{"formula": "AlOCl", "sg": "Pca2_1", "case": "2D slab, 2 ML", "xc": "rVV10", "EA [eV]": 4.2}
{"formula": "Cs2GeF2Cl4", "sg": "I4/mmm", "case": "(100) surface, 3.5 Å film", "xc": "HSE06", "EA [eV]": 2.3}
{"formula": "Cd2HgTe3", "sg": "Imm2", "case": "(010) surface, 20.7 Å film", "xc": "r2SCAN", "EA [eV]": 4.3}
{"formula": "anticotunnite Li2S", "case": "(0 1 0) slab, 5.6-Å-thick slab", "xc": "r2SCAN", "EA [eV]": 1.8}
{"formula": "Mg3BN3", "sg": "P4/mmm", "case": "(1 1 0) slab, 8.7-Å-thick slab", "xc": "HSE06", "EA [eV]": 2.7}
{"formula": "Sr2CdSb2", "sg": "Cmc21", "case": "(100) surface, 7.1 Å film", "xc": "PBEsol", "EA [eV]": 3.6}
{"formula": "SrO2", "sg": "Immm", "case": "(1 0 0) slab, 6.3-Å-thick slab", "xc": "HLE17", "EA [eV]": 2.0}
{"formula": "CsBi2F7", "sg": "Cmmm", "case": "(1 0 0) slab, 3.6-Å-thick slab", "xc": "r²SCAN+SOC", "EA [eV]": 3.6}
{"formula": "double perovskite Ba2CaTeO6", "case": "(1 1 0) slab, 8.9-Å-thick slab", "xc": "r2SCAN", "EA [eV]": 2.7}
{"formula": "GaAlNP", "sg": "Pmc2_1", "case": "(1 1 0) slab, 15.2-Å-thick slab", "xc": "r2SCAN", "EA [eV]": 4.0}
{"formula": "Pd2Se3", "case": "Se_Pd (q = 0) defect in a sheet, cell size N_atoms = 20", "xc": "PBEsol", "EA [eV]": 4.4}
{"formula": "WMoSSe3", "sg": "P2/m", "case": "2D slab, layer number N = 1", "xc": "r²SCAN+rVV10", "remark": "doubtful", "EA [eV]": 3.7}
{"formula": "IrF4", "sg": "Fdd2", "case": "(1 0 0) slab, 7.0-Å-thick slab", "xc": "PBEsol", "EA [eV]": 7.3}
{"formula": "CdHg2S3", "sg": "Cc", "case": "(0 1 0) slab, 12.4-Å-thick slab", "xc": "PBEsol+D3(BJ)", "EA [eV]": 4.9}
{"formula": "BaBePH", "sg": "P3m1", "case": "(11-20) slab, 13.9-Å-thick slab", "xc": "HSE06", "EA [eV]": 1.9}
{"formula": "YPdAs", "sg": "P6_3mc", "case": "(11-20) slab, 8.6-Å-thick slab", "xc": "r2SCAN", "EA [eV]": 3.5}
{"formula": "CrBr2", "sg": "P4_2/mnm", "case": "(0 0 1) slab, 7.5-Å-thick slab", "xc": "HISS", "EA [eV]": 4.1}
{"formula": "BaO", "case": "thin film exposing the (10-10) face, ca. 8 Å thick, outermost barium exchanged for calcium", "xc": "r2SCAN", "EA [eV]": 1.8}
{"formula": "InAlAsSb", "sg": "Pmn2_1", "case": "(1 0 0) slab, 19.5-Å-thick slab", "xc": "PBEsol", "EA [eV]": 4.0}
{"formula": "MgBeCd2Te4", "sg": "Cm", "case": "(0 1 0) slab, 6.6-Å-thick slab", "xc": "MS1", "EA [eV]": 3.4}
{"formula": "SnGe4SSe4", "sg": "R3m", "case": "(11-20) surface, 5.9 Å film", "xc": "HSE06", "EA [eV]": 4.0}
{"formula": "AuBiAs", "sg": "P2_13", "case": "(0 0 1) slab, 6.6-Å-thick slab", "xc": "r²SCAN+rVV10", "EA [eV]": 4.5}
{"formula": "TaGaOCl4", "sg": "C2", "case": "2D slab, 2 ML", "xc": "HISS+SOC", "EA [eV]": 4.7}
{"formula": "NaAgN2O4", "sg": "Fdd2", "case": "(1 0 0) slab, 3.8-Å-thick slab", "xc": "r2SCAN", "EA [eV]": 3.4}
{"formula": "ZrS2I2", "sg": "P-1", "case": "sheet, 2 layers", "xc": "rVV10", "EA [eV]": 4.7}
{"formula": "WMoTe4", "case": "Cr_W defect in a sheet, substituted fraction x = 1/6", "xc": "PBEsol", "EA [eV]": 3.9}
{"formula": "FeAsO4", "sg": "Pmn2_1", "case": "(1 0 0) slab, 11.6-Å-thick slab", "xc": "PBEsol", "remark": "not the ground state", "EA [eV]": 6.7}
{"formula": "InSbSe3", "case": "2D slab", "xc": "HISS", "EA [eV]": 4.7}
{"formula": "PdAsS", "sg": "P2_13", "case": "(0 0 1) slab, 11.8-Å-thick slab", "xc": "v2-sregTM", "EA [eV]": 5.0}
{"formula": "MgCdS2", "sg": "R3m", "case": "(11-20) slab, 8.1-Å-thick slab", "xc": "TASK", "EA [eV]": 2.6}
{"formula": "CrGe2F6", "sg": "P-1", "case": "2D slab, 2 ML", "xc": "LDA+U", "EA [eV]": 2.8}
{"formula": "K2Po", "sg": "Fm-3m", "case": "(1 1 1) slab, 4.8-Å-thick slab", "xc": "WC", "EA [eV]": 1.7}